The vacancy-hydrogen pair (V_O–H_i) in rhombohedral lanthanum aluminium oxide was studied in hybrid DFT (HSE06) (remark: the atom fills the vacancy), where its metastable (2+/+) level relative to the valence band maximum equals 0.13 eV and its metastable (2+/+) level's depth below the conduction band minimum equals 5.33 eV.